{"formula": "ordered Hf₀.₅Zr₀.₅O₂", "sg": "P-1", "case": "La incorporated on the Zr sublattice (La_Zr), ordered alloy, chemical potentials referenced to the elemental phases", "xc": "rev-vdW-DF2 with HSE06 band edges", "remark": "not checked against measurements", "defect formation energy E^f for a mid-gap Fermi level [eV]": 2.10, "lowest-formation-energy charge state at midgap [e]": -1}
{"formula": "tetragonal rutile tin dioxide", "case": "Sc incorporated on the Sn sublattice (Sc_Sn), atoms exchanged with reservoirs of the pure elements", "xc": "HSE06", "remark": "a lower state may be missing; a hybrid suits this metal reservoir poorly; not checked against measurements", "defect formation energy E^f for a mid-gap Fermi level [eV]": -3.35, "lowest-formation-energy charge state at midgap [e]": -1, "defect formation energy at the valence band maximum (q = +1) [eV]": -2.84, "defect formation energy at the valence band maximum (q = 0) [eV]": -2.48, "defect formation energy at the valence band maximum (q = -1) [eV]": -1.92}
{"formula": "3R-molybdenum disulfide", "sg": "R3m", "case": "interstitial W atom (Wᵢ), atoms exchanged with reservoirs of the pure elements", "xc": "HSE06", "remark": "a lower state may be missing; a hybrid suits this metal reservoir poorly; not checked against measurements", "defect formation energy E^f for a mid-gap Fermi level [eV]": 4.17, "lowest-formation-energy charge state at midgap [e]": 1, "defect formation energy at the valence band maximum (q = +2) [eV]": 2.89, "defect formation energy at the valence band maximum (q = +1) [eV]": 3.50, "defect formation energy at the valence band maximum (q = 0) [eV]": 4.51}
{"formula": "rhombohedral barium titanate", "case": "Ge incorporated on the Ti sublattice (Ge_Ti), atoms exchanged with reservoirs of the pure elements", "xc": "rev-vdW-DF2 with HSE06 band edges", "remark": "not checked against measurements", "defect formation energy E^f for a mid-gap Fermi level [eV]": 5.10, "lowest-formation-energy charge state at midgap [e]": 0.00}
{"formula": "zinc-blende GeSi", "sg": "F-43m", "case": "Ru on Si's site, with the pure elements as reservoirs", "xc": "r2SCAN with HSE06 band edges", "remark": "not checked against measurements", "defect formation energy E^f for a mid-gap Fermi level [eV]": 1.35, "lowest-formation-energy charge state at midgap [e]": 0.00}
{"formula": "2H-WS2", "sg": "P63/mmc", "case": "Ni on W's site, with the pure elements as reservoirs", "xc": "r2SCAN+rVV10 with HSE06 band edges", "remark": "a lower state may be missing; not checked against measurements", "defect formation energy E^f for a mid-gap Fermi level [eV]": 4.35, "lowest-formation-energy charge state at midgap [e]": -1}
{"formula": "cubic strontium titanate", "case": "Ta incorporated on the Sr sublattice (Ta_Sr), atoms exchanged with reservoirs of the pure elements", "xc": "HSE06", "remark": "a hybrid suits this metal reservoir poorly; not checked against measurements", "defect formation energy E^f for a mid-gap Fermi level [eV]": -0.78, "lowest-formation-energy charge state at midgap [e]": 3, "defect formation energy at the valence band maximum (q = +3) [eV]": -5.78}
{"formula": "boron carbide", "sg": "Cm", "case": "Si incorporated on the C sublattice (Si_C), Wyckoff 2a site with 6 B neighbours, mean distance 1.74 Å, chemical potentials set to the elemental phases", "xc": "r2SCAN with HSE06 band edges", "remark": "not checked against measurements", "defect formation energy E^f for a mid-gap Fermi level [eV]": 1.40, "lowest-formation-energy charge state at midgap [e]": 0.00}